Computed values

We ran LDA on OsPt6Ni in P4/mmm and found that its calculated band gap is 0.00 eV.
When CaV2O6 in P-31m is calculated with TASK, the calculated band gap is 2.24 eV.
When TaNbBiO7F in Amm2 is calculated with HSE06, the calculated band gap is 1.07 eV.
We ran HSE06 on MoRuCoAl in Pmmm (on the lattice of TaRuCoAl) and found that its calculated band gap is 0.00 eV.
When CeRu2As2 in I4/mmm (+2% equibiaxial strain in (001), other strain components zero) is calculated with PBEsol+SOC, the calculated band gap is 0.00 eV.
When SrLaZn2Si2 in P-3m1 (+2.25% equibiaxial strain in (0001), other strain components zero) is calculated with BLYP, the calculated band gap is 0.00 eV.
When Sn3GeO8 in Pmmm (-1% equibiaxial strain in (010)) is calculated with HSE06@PBE, the calculated band gap is 2.81 eV.
When SrIr2Si2 in I4/mmm (+3% uniaxial deformation along [100], cell otherwise fixed) is calculated with PBEsol, the calculated band gap is 0.00 eV.
We ran PBEsol on PdPtGe in P63mc (-1.2% biaxial strain in the (0001) plane) and found that its calculated band gap is 0.00 eV.
When MnHg3Se4 in P-43m (FM) is calculated with WC, the calculated band gap is 0.00 eV.
When Ba2Cu2Cr2TeS5 in Pm is calculated with HSEsol, the calculated band gap is 1.33 eV.
When HfZrAl in P6_3/mmc is calculated with BEEF-vdW, the calculated band gap is 0.00 eV.
We ran HSE06 on MgY2Cu2 in P4/mbm and found that its calculated band gap is 0.00 eV.
We ran MS-B86bl on Y3ZnGa2 in I4/mmm (I4/mmm order with 56% unlike pairs) and found that its calculated band gap is 0.00 eV.
We ran rVV10 on Cu3Al2GaSe6 in C2 (remark: doubtful: the cells may differ in a second way, such as a distortion that only some of them made, so their differences needn't come from the stated change) and found that its calculated band gap is 0.58 eV.
We ran evGW0@r2SCAN on ScSbTe3 in Cmc2_1 and found that its calculated band gap is 1.36 eV.
We ran r²SCAN on Ni2CoCuIn2 in P3m1 (+1.5% biaxial strain in the (0001) plane) and found that its calculated band gap is 0.00 eV.
We ran HSE06 on Ni2GaSnAl in P21/m and found that its calculated band gap is 0.00 eV.
We ran HSE12 on CuSnO2 in C2/m (-4.5% biaxial strain in the (010) plane, other dimensions held) and found that its calculated band gap is 2.31 eV.
When W5Ge3 in I4/mcm (-3% biaxial strain in the (001) plane) is calculated with PBEsol, the calculated band gap is 0.00 eV.
When FeCu12In3 in P4/mmm (+1.5% uniaxial deformation along [100]) is calculated with HSE12s, the calculated band gap is 0.00 eV.
We ran r2SCAN+D3(BJ) on C14H24Pb2 in C2/m and found that its calculated band gap is 4.51 eV.
When ZrGa2F8 in C2/m (lattice parameters set to TiGa2F8 values) is calculated with GW (G₀W₀@r2SCAN), the calculated band gap is 7.28 eV.
We ran DD-RSH-CAM on Al5PAs3Sb in Imm2 (Imm2 atomic arrangement with 40% mixed pairs) and found that its calculated band gap is 1.74 eV.
We ran HSE06 on RbKPb2P2 in P3m1 (lattice parameters set to RbKPb2As2 values) and found that its calculated band gap is 0.78 eV.
We ran HSE06 on In3AsSb2 in P-3m1 (P-3m1 atomic arrangement with 17% mixed pairs) and found that its calculated band gap is 0.00 eV.
We ran evGW0@PBEsol on AsS2 in C2/m (+2% uniaxial deformation along [010]) and found that its calculated band gap is 1.40 eV.
We ran HSE12 on MgMnSe2 in P-4m2 (+2% equibiaxial strain in (001)) and found that its calculated band gap is 2.82 eV.
When W2S2SeTe in P3m1 (-1% equibiaxial strain in (0001)) is calculated with GW (G₀W₀@LDA), the calculated band gap is 1.24 eV.
When Ni2AgCu2Al5 in C2/m (+2.4% biaxial strain in the (010) plane, other dimensions held) is calculated with PBEsol, the calculated band gap is 0.00 eV.
We ran PBE0 on Li2TlAsI6 in R-3 and found that its calculated band gap is 3.26 eV.
When Nb3WAl2B2 in P3m1 is calculated with PBEsol, the calculated band gap is 0.00 eV.